Simulation summary

The reaction H* → H(g) (desorption of a radical) at a surface C atom on H-covered diamond(001)-2×1 (1.01 nm² simulation cell) was studied in RPBE//r2SCAN+rVV10 (remark: not checked against measurements), where its desorption energy equals 4.44 eV.